Relaxed structures from a DFT study of interstitial H near the interface of HfO2 on GaN(0001)

They can include metastable forms and reference structures, such as a clean host or a free molecule. Learned potentials proposed many of the starting structures, and made any amorphous part.

A periodic cell (Ga75H5Hf36N75O73, net moment 1 μB), relaxed in r2SCAN:
264
Lattice="11.4785 0 0 -0.4415 11.47 0 0.3635 -0.1144 23.3649" pbc="T T T"
N 1.08 10.362 0
N 6.757 0.451 0.063
N 0.63 1.661 0.132
N 8.967 2.646 0.078
N 5.796 3.443 0.073
N 4.921 6.437 0.145
N 1.95 7.05 0.147
N 2.598 4.037 0.155
N 11.021 4.751 0.16
N 8.074 5.674 0.247
N 7.069 8.665 0.184
N 4.21 9.383 0.22
N 3.705 1.039 0.324
N 9.383 10.968 0.29
Ga 4.399 4.621 0.748
Ga 8.91 9.102 0.691
Ga 8.523 0.882 0.773
Ga 5.433 1.679 0.85
Ga 10.752 2.956 0.821
Ga 7.569 3.832 0.788
Ga 1.29 5.325 0.828
Ga 9.912 6.169 0.804
Ga 5.903 10.108 0.841
Ga 2.86 10.655 0.751
Ga 2.294 2.255 0.911
Ga 6.692 6.891 0.946
Ga 3.602 7.654 0.947
Ga -0.282 11.43 0.936
H 0.471 8.353 1.95
N 8.507 0.784 2.736
N 4.476 4.606 2.737
N 8.929 9.154 2.703
N 2.76 10.695 2.74
N 5.414 1.566 2.783
N 2.304 2.281 2.836
N 10.71 3.027 2.788
N 7.605 3.84 2.752
N 1.389 5.352 2.786
N 9.812 6.135 2.768
N 6.705 6.883 2.847
N 5.861 10 2.79
N -0.33 11.442 2.837
N 3.612 7.652 2.859
N 0.528 8.402 2.963
Ga 6.749 0.299 3.424
Ga 3.65 1.006 3.412
Ga 8.933 2.557 3.411
Ga 5.827 3.359 3.401
Ga 2.729 4.082 3.419
Ga 11.111 4.828 3.424
Ga 8.055 5.608 3.432
Ga 7.169 8.695 3.41
Ga 4.093 9.453 3.421
Ga 9.351 10.934 3.398
Ga 0.535 1.774 3.464
Ga 4.935 6.36 3.45
Ga 1.868 7.09 3.486
Ga 10.188 7.897 3.47
Ga 1.025 10.214 3.467
N 6.734 0.253 5.366
N 3.634 1.002 5.36
N 0.527 1.772 5.402
N 8.929 2.54 5.372
N 5.833 3.323 5.353
N 2.733 4.077 5.375
N 11.118 4.833 5.387
N 8.043 5.606 5.384
N 4.945 6.37 5.391
N 1.85 7.12 5.421
N 10.228 7.895 5.41
N 7.163 8.665 5.368
N 4.076 9.423 5.374
N 0.983 10.181 5.405
N 9.36 10.938 5.357
Ga 11.559 -0.015 6.017
Ga 8.495 0.75 6.013
Ga 5.404 1.524 5.975
Ga 2.305 2.28 5.992
Ga 10.687 3.054 6.04
Ga 7.602 3.816 6.001
Ga 4.504 4.586 6.002
Ga 1.402 5.334 6.041
Ga 9.803 6.107 6.045
Ga 6.713 6.887 6.02
Ga 3.622 7.644 6.03
Ga 0.519 8.396 6.046
Ga 8.91 9.172 6.05
Ga 5.84 9.936 6.009
Ga 2.756 10.692 6.019
N 5.409 1.497 7.914
N 2.302 2.272 7.939
N 4.51 4.578 7.944
N 11.555 -0.01 7.968
N 8.491 0.727 7.969
N 10.694 3.051 8.016
N 7.606 3.803 7.954
N 1.401 5.333 8.003
N 9.797 6.105 8.002
N 6.699 6.883 7.982
N 3.605 7.631 7.988
N 0.505 8.386 8
N 8.909 9.165 8.004
N 5.828 9.915 7.96
N 2.74 10.679 7.961
Ga 3.645 1.004 8.541
Ga 5.825 3.279 8.536
Ga 6.716 0.219 8.588
Ga 0.554 1.756 8.608
Ga 8.914 2.507 8.586
Ga 2.753 4.051 8.563
Ga 8.019 5.598 8.595
Ga 4.931 6.357 8.613
Ga 1.841 7.122 8.627
Ga 4.071 9.413 8.61
Ga 0.96 10.185 8.575
Ga 11.115 4.848 8.662
Ga 10.211 7.887 8.666
Ga 7.145 8.666 8.658
Ga 9.371 10.934 8.656
N 6.72 0.194 10.536
N 3.667 0.997 10.465
N 5.824 3.251 10.462
N 2.787 4.03 10.502
N 7.99 5.582 10.542
N 0.949 10.187 10.509
N 0.581 1.758 10.592
N 8.909 2.475 10.563
N 4.897 6.349 10.583
N 1.815 7.109 10.617
N 10.194 7.878 10.63
N 7.13 8.672 10.617
N 4.05 9.41 10.566
N 9.391 10.927 10.623
N 11.121 4.856 10.678
Ga 7.56 3.778 11.038
Ga 2.395 2.256 11.123
Ga 10.686 3.028 11.076
Ga 4.547 4.524 11.143
Ga 0.479 8.438 11.13
Ga 2.721 10.708 11.073
Ga 8.457 0.664 11.175
Ga 5.42 1.488 11.152
Ga 1.489 5.268 11.159
Ga 6.684 6.885 11.166
Ga 3.584 7.65 11.201
Ga 11.593 -0.034 11.255
Ga 9.71 6.113 11.309
Ga 5.786 9.937 11.284
Ga 8.89 9.156 11.371
O 10.596 2.809 12.937
O 7.497 3.64 12.9
H 8.857 9.258 12.925
O 2.506 10.998 12.86
O 5.41 1.263 12.959
O 2.541 2.326 13.014
O 4.843 4.223 12.976
O 2.123 5.248 12.966
O 6.403 6.863 13.012
O 0.631 8.62 13.007
O 0.336 0.051 13.137
O 8.313 0.597 13.111
O 9.184 6.229 13.07
O 3.393 7.856 13.096
O 5.644 9.927 13.146
Hf 0.711 1.91 13.933
Hf 8.81 2.46 13.884
Hf 1.541 7.022 13.879
Hf 3.951 0.788 14.123
Hf 6.502 5.074 14.105
Hf 5.122 7.993 14.207
Hf 1.23 10.172 14.331
Hf 3.402 4.347 14.379
O 11.418 5.962 14.632
Hf 6.881 11.037 14.614
O 4.736 6.017 14.662
O 8.82 4.127 15.023
Hf 9.409 6.206 14.998
O 6.799 8.973 14.975
O 1.484 3.395 15.12
O 1.897 0.816 15.168
O 3.091 10.422 15.156
O 10.448 1.846 15.346
O 4.026 2.477 15.427
O 2.414 5.91 15.423
O 5.587 0.347 15.544
O 7.753 1.725 15.548
O 1.429 8.271 15.478
O 7.416 6.355 15.634
O 5.976 4.09 15.802
O -0.142 10.186 15.796
O 8.53 10.686 15.881
O 4.25 8.329 16.145
O 9.687 7.935 16.229
Hf 0.675 4.894 16.257
Hf 10.668 0.177 16.653
Hf 6.006 2.184 16.693
Hf 7.789 8.753 16.663
O 9.955 5.254 16.777
Hf 4.191 10.338 16.84
Hf 2.527 2.101 16.91
Hf 9.294 3.116 16.868
Hf 2.932 7.073 17.05
Hf 0.01 8.575 17.146
O 6.225 10.113 17.134
O 2.425 4.203 17.243
Hf 6.571 5.439 17.433
O 4.527 5.803 17.374
O 0.76 6.53 17.431
O 0.838 1.254 17.574
O 7.487 3.437 17.601
O 11.292 3.635 17.595
O 3.518 0.422 17.698
O 6.759 7.487 17.947
O 2.028 8.847 17.916
O 9.76 1.44 18.004
O 4.316 2.701 18.153
O 10.631 10.198 18.16
O 6.115 0.878 18.34
O 8.201 9.506 18.639
O 8.383 5.83 18.715
Hf 3.695 4.565 18.826
Hf 10.342 5.585 18.762
O 4.409 9.818 18.863
O 10.65 7.613 19.05
Hf 6.401 10.518 19.143
Hf 11.506 2.34 19.189
O 5.776 4.755 19.243
O 2.944 6.644 19.194
O 1.923 3.169 19.465
Hf 4.341 1.002 19.629
O 10.016 3.755 19.628
Hf 7.804 7.534 19.738
Hf 2.854 8.915 19.752
Hf 9.66 10.473 19.901
O 11.412 0.581 20.236
O 2.405 10.749 20.345
O 8.374 0.135 20.381
O 6.435 8.914 20.46
O 5.744 -0.019 20.746
O 5.526 2.417 20.725
O 9.043 8.699 20.901
O 3.853 4.631 20.979
O 9.915 5.925 20.988
O 1.237 5.253 21.083
Hf 10.799 7.764 21.143
O 1.4 8.015 21.147
O 4.032 7.966 21.129
O 2.865 1.561 21.178
O 7.906 3.37 21.239
Hf 6.107 4.328 21.159
O 6.818 6.413 21.166
O 11.162 9.865 21.189
O 11.518 2.825 21.314
Hf 2.777 6.364 21.435
Hf 1.438 0.014 21.53
Hf 7.117 1.29 21.468
Hf 1.957 3.381 21.567
Hf 9.912 3.953 21.675
Hf 5.782 8.047 22.116
H 8.297 5.805 22.626
H 9.829 10.855 22.64
H 4.017 1.026 22.673
Ga 1.121 8.395 23.178
N 10.714 7.796 23.358

A periodic cell (Ga75H5Hf36N75O73, charge -1), relaxed in r2SCAN:
264
Lattice="11.4785 0 0 -0.4415 11.47 0 0.3635 -0.1144 23.3649" pbc="T T T"
N 4.916 6.347 0.048
N 6.726 0.409 0.077
N 8.956 2.593 0.068
N 5.789 3.362 0.067
N 2.566 3.978 0.107
N 10.991 4.721 0.135
N 1.834 7.022 0.091
N 10.227 7.863 0.056
N 1.002 10.25 0.069
N 0.578 1.576 0.175
N 6.998 8.628 0.194
N 4.172 9.339 0.16
N 3.682 0.997 0.324
N 8.02 5.624 0.252
N 9.346 10.918 0.328
Ga 4.378 4.553 0.714
Ga 0.541 8.424 0.666
Ga 8.812 9.074 0.722
Ga 2.813 10.608 0.721
Ga 8.492 0.831 0.783
Ga 10.743 2.905 0.814
Ga 7.555 3.777 0.777
Ga 1.272 5.279 0.813
Ga 9.842 6.103 0.818
Ga 3.566 7.585 0.835
Ga 5.403 1.614 0.873
Ga 2.253 2.199 0.895
Ga 6.636 6.849 0.927
Ga 5.827 10.06 0.855
Ga -0.309 11.366 1.007
N 0.431 8.367 2.609
N 7.585 3.804 2.748
N 4.455 4.552 2.709
N 3.641 7.562 2.729
N 8.859 9.132 2.719
N 2.756 10.74 2.669
N 8.476 0.749 2.75
N 5.398 1.539 2.8
N 2.269 2.276 2.827
N 10.691 2.996 2.785
N 1.371 5.359 2.77
N 9.775 6.082 2.77
N 6.682 6.84 2.832
N 5.789 9.958 2.803
N -0.337 11.379 2.901
Ga 6.71 0.247 3.423
Ga 3.616 0.992 3.386
Ga 8.913 2.523 3.404
Ga 5.807 3.325 3.392
Ga 2.69 4.081 3.398
Ga 11.108 4.807 3.406
Ga 8.028 5.576 3.422
Ga 4.906 6.314 3.406
Ga 1.826 7.225 3.423
Ga 10.208 7.886 3.356
Ga 7.107 8.664 3.405
Ga 3.951 9.387 3.421
Ga 9.334 10.9 3.408
Ga 0.515 1.722 3.461
Ga 1.077 10.042 3.454
H 2.243 8.881 4.075
N 3.601 0.977 5.349
N 10.223 7.883 5.343
N 6.706 0.238 5.372
N 0.492 1.766 5.407
N 8.898 2.523 5.373
N 5.805 3.305 5.351
N 2.707 4.049 5.365
N 11.086 4.809 5.377
N 8.013 5.589 5.379
N 4.909 6.35 5.364
N 1.802 7.058 5.419
N 7.14 8.641 5.369
N 4.085 9.409 5.404
N 0.913 10.193 5.446
N 9.316 10.926 5.37
Ga 11.516 -0.02 6.017
Ga 8.459 0.736 6.011
Ga 5.368 1.502 5.963
Ga 2.277 2.255 5.976
Ga 10.656 3.041 6.03
Ga 7.575 3.801 5.992
Ga 4.472 4.571 5.985
Ga 1.371 5.303 6.024
Ga 9.785 6.107 6.003
Ga 6.676 6.868 6
Ga 3.572 7.628 5.995
Ga 0.506 8.382 6.017
Ga 8.9 9.144 6.015
Ga 5.826 9.919 6.011
Ga 2.715 10.658 5.996
N 5.38 1.49 7.911
N 2.276 2.262 7.932
N 4.485 4.568 7.936
N 11.521 -0.009 7.979
N 8.462 0.722 7.973
N 10.664 3.046 8.013
N 7.582 3.795 7.95
N 1.374 5.316 8.001
N 9.773 6.101 7.977
N 6.673 6.872 7.971
N 3.578 7.62 7.972
N 0.481 8.377 7.991
N 8.892 9.152 7.984
N 5.811 9.91 7.968
N 2.716 10.673 7.956
Ga 3.616 0.995 8.539
Ga 5.803 3.271 8.531
Ga 6.688 0.216 8.591
Ga 0.528 1.753 8.605
Ga 8.888 2.5 8.585
Ga 2.727 4.039 8.552
Ga 11.087 4.843 8.646
Ga 7.999 5.593 8.582
Ga 4.902 6.352 8.595
Ga 1.815 7.113 8.606
Ga 7.128 8.658 8.64
Ga 4.045 9.405 8.593
Ga 0.934 10.182 8.561
Ga 9.344 10.925 8.65
Ga 10.193 7.879 8.65
N 6.693 0.202 10.542
N 3.639 1.006 10.467
N 5.809 3.252 10.461
N 2.763 4.032 10.493
N 7.973 5.584 10.537
N 0.928 10.196 10.505
N 0.56 1.765 10.585
N 8.887 2.479 10.563
N 4.876 6.352 10.569
N 1.792 7.113 10.602
N 10.177 7.877 10.617
N 7.113 8.676 10.6
N 4.026 9.413 10.556
N 9.368 10.93 10.62
N 11.096 4.856 10.666
Ga 2.367 2.263 11.136
Ga 10.666 3.027 11.083
Ga 7.543 3.78 11.053
Ga 4.524 4.526 11.127
Ga 1.464 5.274 11.141
Ga 6.663 6.891 11.148
Ga 0.461 8.447 11.122
Ga 2.701 10.714 11.083
Ga 8.434 0.667 11.18
Ga 5.39 1.492 11.165
Ga 3.561 7.654 11.193
Ga 11.572 -0.024 11.259
Ga 9.693 6.117 11.308
Ga 5.765 9.939 11.275
Ga 8.872 9.155 11.362
O 10.585 2.805 12.937
O 7.505 3.67 12.923
H 8.85 9.241 12.913
O 2.494 11.028 12.868
O 5.359 1.287 12.97
O 2.505 2.386 13.031
O 4.808 4.224 12.953
O 2.066 5.262 12.953
O 6.406 6.899 12.992
O 0.616 8.631 13
O 0.321 0.083 13.134
O 8.296 0.608 13.106
O 9.228 6.227 13.082
O 3.384 7.87 13.082
O 5.626 9.93 13.137
Hf 8.805 2.468 13.912
Hf 1.531 7.047 13.886
Hf 0.691 1.935 13.988
Hf 6.453 5.103 14.093
Hf 3.908 0.832 14.169
Hf 5.135 8.04 14.185
Hf 3.354 4.349 14.349
Hf 1.222 10.198 14.34
O 4.707 6.035 14.619
Hf 6.872 11.086 14.641
O 11.434 5.985 14.677
Hf 9.425 6.188 15.02
O 6.816 9.005 14.974
O 8.935 4.106 15.063
O 1.865 0.809 15.16
O 1.479 3.417 15.2
O 3.074 10.453 15.172
O 10.454 1.846 15.371
O 2.415 5.922 15.424
O 5.554 0.398 15.546
O 7.742 1.704 15.524
O 3.971 2.54 15.461
O 1.451 8.28 15.476
O 7.43 6.326 15.581
O 6.029 4.098 15.778
O 11.321 10.161 15.803
O 8.547 10.73 15.864
O 4.295 8.386 16.113
O 9.691 7.946 16.226
Hf 0.694 4.954 16.327
Hf 10.712 0.184 16.677
Hf 6 2.228 16.702
Hf 7.833 8.85 16.655
Hf 9.365 3.141 16.916
O 9.991 5.261 16.854
Hf 4.188 10.398 16.858
Hf 2.983 7.134 17
Hf 2.513 2.222 17.054
O 6.237 10.185 17.119
Hf -0.007 8.595 17.188
O 4.655 5.863 17.305
O 2.429 4.361 17.359
Hf 6.676 5.465 17.43
O 0.72 6.601 17.515
O 0.84 1.199 17.553
O 7.533 3.454 17.592
O 11.389 3.599 17.605
O 3.551 0.526 17.708
O 6.896 7.515 17.904
O 2.06 8.918 17.856
O 9.794 1.434 18.042
O 4.428 2.843 18.103
O 10.644 10.212 18.198
O 6.119 0.933 18.345
O 8.204 9.601 18.651
Hf 3.824 4.74 18.804
O 8.423 5.805 18.799
O 4.433 9.842 18.843
Hf 10.4 5.627 18.862
O 3.07 6.731 19.054
O 10.409 7.663 19.1
Hf 11.531 2.268 19.2
Hf 6.385 10.586 19.158
O 2.13 2.719 19.305
O 5.862 4.868 19.261
Hf 4.322 1.169 19.63
O 10.062 3.721 19.629
Hf 7.929 7.6 19.701
Hf 2.854 8.947 19.713
Hf 9.643 10.503 19.951
O 11.394 0.583 20.323
O 8.354 0.188 20.43
O 6.448 8.933 20.424
O 2.356 10.739 20.359
O 5.708 0.075 20.737
O 5.54 2.526 20.696
O 1.361 5.119 20.684
O 1.341 7.905 20.812
O 3.891 4.709 20.954
O 9.037 8.769 20.991
O 10.069 5.907 21.051
O 4.004 7.92 21.099
Hf 6.147 4.441 21.186
O 6.922 6.472 21.151
O 11.17 9.879 21.227
O 2.949 1.513 21.317
O 11.669 2.869 21.288
O 7.925 3.44 21.268
Hf 10.833 7.849 21.291
Hf 2.132 3.363 21.449
Hf 2.625 6.449 21.396
Hf 7.085 1.357 21.507
Hf 1.444 -0.045 21.631
Hf 9.983 3.932 21.673
Hf 5.789 8.034 22.047
H 8.279 5.752 22.627
H 4.008 1.022 22.676
H 9.822 10.807 22.682

A periodic cell (Ga75H5Hf36N75O73, charge -1), relaxed in r2SCAN:
264
Lattice="11.4785 0 0 -0.4415 11.47 0 0.3635 -0.1144 23.3649" pbc="T T T"
N 10.232 7.808 0.018
N 6.694 0.447 0.076
N 8.949 2.638 0.085
N 5.776 3.41 0.082
N 2.56 3.982 0.125
N 10.989 4.712 0.142
N 4.891 6.401 0.123
N 1.818 7.053 0.142
N 0.559 1.548 0.2
N 7.027 8.651 0.196
N 4.201 9.351 0.214
N 9.234 11.002 0.207
N 8.006 5.648 0.269
N 3.684 1.015 0.386
Ga 4.367 4.589 0.725
Ga 0.482 8.531 0.725
Ga 8.884 9.123 0.691
Ga 2.842 10.618 0.725
Ga 8.458 0.887 0.773
Ga 10.747 2.892 0.817
Ga 7.545 3.812 0.783
Ga 1.259 5.289 0.802
Ga 9.84 6.098 0.809
Ga 5.871 10.088 0.841
Ga 5.396 1.661 0.877
Ga 2.222 2.188 0.906
Ga 6.645 6.888 0.944
Ga 3.538 7.626 0.888
Ga -0.372 11.254 0.964
H 10.762 9.663 1.387
N 8.474 0.779 2.746
N 4.452 4.587 2.727
N 8.871 9.149 2.727
N 2.732 10.675 2.741
N 5.389 1.556 2.812
N 2.279 2.271 2.842
N 10.683 3.024 2.794
N 7.582 3.831 2.759
N 1.371 5.32 2.77
N 9.788 6.118 2.773
N 3.595 7.628 2.82
N 0.564 8.365 2.763
N 5.831 9.989 2.8
N 0.087 0 2.907
N 6.675 6.868 2.85
Ga 6.723 0.285 3.427
Ga 3.613 0.982 3.398
Ga 8.912 2.548 3.406
Ga 5.804 3.349 3.399
Ga 2.706 4.065 3.405
Ga 11.092 4.819 3.409
Ga 8.034 5.605 3.425
Ga 4.902 6.346 3.427
Ga 1.825 7.097 3.421
Ga 10.242 7.919 3.369
Ga 7.137 8.68 3.412
Ga 4.058 9.431 3.395
Ga 0.977 10.152 3.417
Ga 9.333 10.927 3.395
Ga 0.512 1.772 3.47
N 6.711 0.247 5.375
N 3.61 0.995 5.359
N 0.506 1.78 5.421
N 8.907 2.536 5.378
N 5.814 3.32 5.358
N 2.716 4.071 5.372
N 11.099 4.829 5.382
N 8.023 5.603 5.384
N 4.922 6.362 5.38
N 1.832 7.11 5.391
N 10.223 7.895 5.357
N 7.137 8.656 5.377
N 4.054 9.412 5.363
N 0.963 10.168 5.387
N 9.331 10.936 5.367
Ga 11.543 -0.023 5.991
Ga 8.472 0.745 6.013
Ga 5.379 1.518 5.969
Ga 2.286 2.275 5.986
Ga 10.666 3.054 6.038
Ga 7.584 3.814 5.997
Ga 4.483 4.582 5.995
Ga 1.385 5.334 6.018
Ga 9.79 6.118 6.012
Ga 6.689 6.879 6.01
Ga 3.595 7.636 6.006
Ga 0.504 8.387 6.012
Ga 8.9 9.16 6.019
Ga 5.815 9.929 6.001
Ga 2.729 10.681 5.996
N 5.39 1.499 7.914
N 2.287 2.273 7.936
N 4.494 4.578 7.941
N 2.723 10.68 7.95
N 11.54 -0.012 7.955
N 8.472 0.728 7.973
N 10.674 3.053 8.017
N 7.592 3.804 7.953
N 1.385 5.334 7.99
N 9.782 6.108 7.982
N 6.683 6.88 7.977
N 3.587 7.631 7.973
N 0.491 8.386 7.981
N 8.897 9.161 7.986
N 5.808 9.917 7.956
Ga 3.624 1.004 8.54
Ga 5.812 3.279 8.535
Ga 6.696 0.221 8.59
Ga 0.537 1.754 8.598
Ga 8.896 2.508 8.589
Ga 2.735 4.051 8.554
Ga 11.098 4.851 8.648
Ga 8.008 5.599 8.59
Ga 4.912 6.36 8.602
Ga 1.824 7.125 8.611
Ga 7.132 8.668 8.641
Ga 4.05 9.415 8.601
Ga 0.944 10.186 8.565
Ga 9.358 10.933 8.644
Ga 10.2 7.887 8.65
N 6.701 0.204 10.54
N 3.644 1.009 10.465
N 5.818 3.257 10.462
N 2.769 4.037 10.492
N 7.982 5.587 10.542
N 0.936 10.196 10.504
N 0.567 1.765 10.578
N 8.895 2.481 10.563
N 4.883 6.357 10.57
N 1.801 7.117 10.599
N 10.187 7.88 10.614
N 7.118 8.681 10.598
N 4.033 9.418 10.559
N 9.378 10.935 10.614
N 11.106 4.857 10.664
Ga 2.372 2.267 11.136
Ga 10.674 3.027 11.085
Ga 7.552 3.782 11.06
Ga 4.531 4.529 11.129
Ga 1.472 5.278 11.145
Ga 0.47 8.448 11.129
Ga 2.708 10.719 11.087
Ga 8.441 0.668 11.183
Ga 5.396 1.496 11.163
Ga 6.672 6.895 11.153
Ga 3.568 7.657 11.199
Ga 11.581 -0.022 11.262
Ga 9.703 6.12 11.31
Ga 5.772 9.943 11.284
Ga 8.881 9.16 11.357
O 10.593 2.795 12.936
O 7.514 3.661 12.926
H 8.861 9.244 12.907
O 2.498 11.027 12.868
O 5.354 1.29 12.963
O 2.504 2.388 13.029
O 4.816 4.22 12.95
O 2.074 5.258 12.953
O 6.417 6.892 12.993
O 0.626 8.62 13.003
O 0.326 0.077 13.133
O 8.299 0.6 13.108
O 9.245 6.225 13.083
O 3.391 7.864 13.083
O 5.632 9.925 13.142
Hf 8.812 2.457 13.92
Hf 1.538 7.036 13.899
Hf 0.696 1.927 13.995
Hf 6.461 5.095 14.096
Hf 3.917 0.826 14.171
Hf 5.141 8.032 14.19
Hf 3.362 4.339 14.349
Hf 1.233 10.188 14.347
O 4.716 6.028 14.617
O 11.444 5.972 14.683
Hf 6.888 11.072 14.66
Hf 9.435 6.176 15.024
O 6.829 8.988 14.971
O 8.941 4.095 15.067
O 1.875 0.796 15.156
O 1.49 3.404 15.211
O 3.09 10.44 15.164
O 10.464 1.835 15.37
O 2.427 5.901 15.432
O 5.563 0.396 15.541
O 7.758 1.691 15.536
O 3.975 2.535 15.459
O 1.468 8.27 15.48
O 7.438 6.317 15.583
O 6.039 4.083 15.774
O -0.144 10.146 15.808
O 8.563 10.708 15.865
O 4.302 8.373 16.112
O 9.698 7.93 16.223
Hf 0.7 4.939 16.339
Hf 10.721 0.167 16.678
Hf 5.997 2.215 16.717
Hf 7.839 8.821 16.658
Hf 9.365 3.122 16.923
O 9.995 5.25 16.857
Hf 4.2 10.389 16.852
Hf 2.988 7.125 17.009
Hf 2.52 2.214 17.058
O 6.252 10.182 17.102
Hf 0.001 8.574 17.2
O 4.653 5.835 17.3
O 2.418 4.345 17.393
Hf 6.672 5.447 17.427
O 0.747 6.59 17.506
O 0.846 1.187 17.555
O 7.533 3.437 17.597
O 11.388 3.587 17.619
O 3.559 0.513 17.688
O 6.886 7.496 17.906
O 2.053 8.905 17.865
O 9.796 1.416 18.037
O 4.428 2.835 18.1
O 10.641 10.198 18.197
O 6.106 0.908 18.349
O 8.199 9.566 18.653
Hf 3.824 4.742 18.823
O 8.417 5.792 18.809
O 4.444 9.792 18.822
Hf 10.389 5.603 18.868
O 3.104 6.737 19.058
O 10.448 7.638 19.083
Hf 11.535 2.242 19.209
Hf 6.379 10.56 19.152
O 2.159 2.656 19.325
O 5.868 4.849 19.256
Hf 4.28 1.142 19.635
O 10.054 3.687 19.631
Hf 7.904 7.58 19.719
Hf 2.85 8.948 19.72
Hf 9.649 10.473 19.951
O 11.35 0.579 20.342
O 2.366 10.79 20.265
O 8.337 0.151 20.42
O 6.443 8.916 20.439
O 5.686 0.04 20.729
O 5.525 2.498 20.7
O 1.416 5.113 20.698
O 1.367 7.882 20.818
O 3.925 4.708 20.981
O 10.077 5.875 21.037
O 9.05 8.73 20.979
O 4 7.941 21.132
Hf 6.152 4.402 21.176
O 6.896 6.454 21.181
O 11.2 9.85 21.188
O 11.686 2.874 21.288
O 7.922 3.395 21.263
Hf 10.855 7.823 21.285
O 2.969 1.498 21.369
Hf 7.068 1.319 21.482
Hf 2.151 3.354 21.467
Hf 2.648 6.458 21.454
Hf 1.471 -0.061 21.627
Hf 9.984 3.909 21.675
Hf 5.787 8.036 22.079
H 8.267 5.771 22.642
H 9.64 10.967 22.562
H 3.992 1.01 22.733
N 1.494 10.163 23.314
